With r²SCAN+rVV10, we obtain for 1L-SnO/1L-WSe₂ an interfacial binding energy (Eb) of 13.2 meV Å⁻², an interface spacing of 3.82 angstrom and a dipole-induced potential step at the interface of -0.0487 eV.
Calculations on an orthorhombic YF₃(010)/orthorhombic Rb₂P₃(111) junction with r²SCAN+rVV10 yield a work of separation W_sep of 0.303 J/m², a shortest interfacial contact distance of 2.75 angstrom and an interfacial dipole shift of 0.867 eV.
Calculations on the orthorhombic Zr₂Se(100)/monoclinic ZrSe₃(001) interface with r²SCAN+rVV10 with HSE06 band edges (remark: this method failed a lab check: a barrier's change between two metals on one substrate) yield an electron Schottky barrier of 0.0481 eV and a hole Schottky barrier of 0.899 eV.
With r²SCAN+rVV10, we obtain for C2/c LiTa3O8(110) on F-43m ZnTe(110) a work of separation W_sep of 0.327 J/m², a shortest interfacial contact distance of 2.00 angstrom and an interfacial dipole shift of 0.283 eV.